Calculations on Sn_i in the a-Ti0.33Si0.67 layer of a contact to Si (site 1, coordination 2 Ti + 8 Si, sample 1) with HSE06 + SOC yield an impurity segregation energy from the bulk of 1.30 eV and an n-SBH change of -0.07 eV.
Calculations on the interfacial Se diffusion step in Si(001)/SiO2 (model B, entry 21, path Si⁰→Si²⁺→O, r(Si-Si) = 2.35 Å, θ(Si-O-Si) = 142°, strain = -1.5%) with r²SCAN (VASP, relaxed, arrangements: 3) yield a hop reaction energy (EFS − EIS) of 2.65 eV.
Calculations on silicon contacted by amorphous Ti0.50Si0.50 (sample 2) with Ga in place of Si at site 1 of plane 3 (4 neighboring Si atoms) with a tunnelling model on HSE06 + SOC yield a log10(ρc [Ω·cm²]) of -8.54.
With r²SCAN (VASP, on a learned potential's structure, cutoff ev: 450, mesh ang: 32, semicore: True), we obtain for a Σ19(331) grain boundary in Rh with N at interstitial site 1 a segregation energy per defect of -0.99 eV and a grain boundary energy of 0.26 J m-2.